DFT results

compound; symmetry; case; method; d_min(Re–O), q = +3 [angstrom]; Δr(Re) from the lattice site, q = +3 [angstrom]; d_min(Re–O), q = +2 [angstrom]; Δr(Re) from the lattice site, q = +2 [angstrom]; d_min(Re–O), q = +1 [angstrom]; Δr(Re) from the lattice site, q = +1 [angstrom]
HfZrO4; Cmmm; Re on Hf's site; DD-RSH-CAM; 1.85; 0.00; 1.87; 0.00; 1.95; 0.00